DFT results

crystal & space group & functional & result \\
\hline
tetragonal Fe$_{2}$WV & P4/mmm & r2SCAN + SOC & magneto-crystalline anisotropy energy density K$_{MCA}$ 0.46 MJ/m³; magnetic anisotropy energy (MAE) 0.051 meV per magnetic atom; anisotropy field B$_{a}$ 1.7 T; magnetic hardness parameter √(K/(μ₀M_s²)) 1.08; upper bound on (BH)_max 99 kJ/m³ \\
Y3MnGaS7 & P63 & r2SCAN + SOC & magneto-crystalline anisotropy energy density K$_{MCA}$ -0.070 MJ/m³; magnetic anisotropy energy (MAE) -0.11 meV per magnetic atom \\
orthorhombic AlCo$_{2}$ & Cmmm & r2SCAN + SOC & magneto-crystalline anisotropy energy density K$_{MCA}$ 0.17 MJ/m³; magnetic anisotropy energy (MAE) 0.018 meV per magnetic atom; anisotropy field B$_{a}$ 0.44 T; magnetic hardness parameter √(K/(μ₀M_s²)) 0.48; upper bound on (BH)_max 178 kJ/m³ \\
orthorhombic Pt$_{2}$Pd$_{3}$V & Cmmm & r2SCAN + SOC & magneto-crystalline anisotropy energy density K$_{MCA}$ 2.77 MJ/m³; magnetic anisotropy energy (MAE) 1.5 meV per magnetic atom \\
orthorhombic Ni$_{10}$ScCa & Pmmm & r2SCAN + SOC & magneto-crystalline anisotropy energy density K$_{MCA}$ 0.68 MJ/m³; magnetic anisotropy energy (MAE) 0.066 meV per magnetic atom; anisotropy field B$_{a}$ 5.4 T; magnetic hardness parameter √(K/(μ₀M_s²)) 2.91; upper bound on (BH)_max 20 kJ/m³ \\
monoclinic Co$_{2}$MgY$_{2}$ & C2/c & r2SCAN + SOC & magneto-crystalline anisotropy energy density K$_{MCA}$ 0.23 MJ/m³; magnetic anisotropy energy (MAE) 0.074 meV per magnetic atom \\
tetragonal PdRh$_{6}$Fe & P4/mmm & r2SCAN + SOC & magneto-crystalline anisotropy energy density K$_{MCA}$ 0.26 MJ/m³; magnetic anisotropy energy (MAE) 0.18 meV per magnetic atom \\
SrMnCoP2 & I-4m2 & r2SCAN + SOC & magneto-crystalline anisotropy energy density K$_{MCA}$ 0.25 MJ/m³; magnetic anisotropy energy (MAE) 0.068 meV per magnetic atom; anisotropy field B$_{a}$ 2.4 T; magnetic hardness parameter √(K/(μ₀M_s²)) 2.19; upper bound on (BH)_max 13 kJ/m³ \\
tetragonal CuPtNi$_{2}$ & I-4m2 & r2SCAN + SOC & magneto-crystalline anisotropy energy density K$_{MCA}$ 0.51 MJ/m³; magnetic anisotropy energy (MAE) 0.077 meV per magnetic atom; anisotropy field B$_{a}$ 2.9 T; magnetic hardness parameter √(K/(μ₀M_s²)) 1.82; upper bound on (BH)_max 38 kJ/m³ \\
trigonal InMnKF$_{6}$ & P-31c & r2SCAN + SOC & magneto-crystalline anisotropy energy density K$_{MCA}$ -0.0069 MJ/m³; magnetic anisotropy energy (MAE) -0.0066 meV per magnetic atom \\
orthorhombic Fe$_{10}$Cr$_{2}$Y & Immm & r2SCAN + SOC & magneto-crystalline anisotropy energy density K$_{MCA}$ 0.32 MJ/m³; magnetic anisotropy energy (MAE) 0.029 meV per magnetic atom; anisotropy field B$_{a}$ 0.51 T; magnetic hardness parameter √(K/(μ₀M_s²)) 0.40; upper bound on (BH)_max 439 kJ/m³ \\
CrNiGe & P-62m & r2SCAN + SOC & magneto-crystalline anisotropy energy density K$_{MCA}$ 0.12 MJ/m³; magnetic anisotropy energy (MAE) 0.031 meV per magnetic atom \\
trigonal CrMn$_{2}$Te$_{6}$ & P-31m & r2SCAN + SOC & magneto-crystalline anisotropy energy density K$_{MCA}$ 0.48 MJ/m³ \\
CoRh6Pd & C2/m & r2SCAN + SOC & magneto-crystalline anisotropy energy density K$_{MCA}$ 0.33 MJ/m³ \\
NH4GdP4O12 & C2/c & r2SCAN + SOC & magneto-crystalline anisotropy energy density K$_{MCA}$ 0.069 MJ/m³; magnetic anisotropy energy (MAE) 0.10 meV per magnetic atom \\
tetragonal GaCoY$_{2}$C & P4/mmm & r2SCAN + SOC & magneto-crystalline anisotropy energy density K$_{MCA}$ 0.49 MJ/m³; magnetic anisotropy energy (MAE) 0.28 meV per magnetic atom \\
VPd3Pt4 & I4/mmm & r2SCAN + SOC & magneto-crystalline anisotropy energy density K$_{MCA}$ 1.19 MJ/m³; magnetic anisotropy energy (MAE) 0.89 meV per magnetic atom \\
tetragonal Zn$_{2}$Co$_{5}$Mn & I4/mmm & r2SCAN + SOC & magneto-crystalline anisotropy energy density K$_{MCA}$ -0.96 MJ/m³; magnetic anisotropy energy (MAE) -0.093 meV per magnetic atom \\
hexagonal PdMnAs & P-62m & r2SCAN + SOC & magneto-crystalline anisotropy energy density K$_{MCA}$ -0.19 MJ/m³; magnetic anisotropy energy (MAE) -0.057 meV per magnetic atom \\
monoclinic Pt$_{3}$Pd$_{2}$Rh$_{2}$ & C2/m & r2SCAN + SOC & magneto-crystalline anisotropy energy density K$_{MCA}$ 1.14 MJ/m³; magnetic anisotropy energy (MAE) 0.37 meV per magnetic atom; anisotropy field B$_{a}$ 6.9 T \\
cubic AlCrFe$_{2}$ & Fm-3m & r2SCAN + SOC & magneto-crystalline anisotropy energy density K$_{MCA}$ 0.39 MJ/m³; magnetic anisotropy energy (MAE) 0.039 meV per magnetic atom \\
tetragonal Ni$_{9}$Cr$_{2}$V & P4/mmm & r2SCAN + SOC & magneto-crystalline anisotropy energy density K$_{MCA}$ -0.11 MJ/m³; magnetic anisotropy energy (MAE) -0.044 meV per magnetic atom \\
tetragonal PtCo$_{2}$Nb$_{2}$ & P4/mbm & r2SCAN + SOC & magneto-crystalline anisotropy energy density K$_{MCA}$ 0.12 MJ/m³; magnetic anisotropy energy (MAE) 0.027 meV per magnetic atom \\
tetragonal Au$_{4}$Fe & I4/m & r2SCAN + SOC & magneto-crystalline anisotropy energy density K$_{MCA}$ 0.87 MJ/m³; magnetic anisotropy energy (MAE) 0.45 meV per magnetic atom \\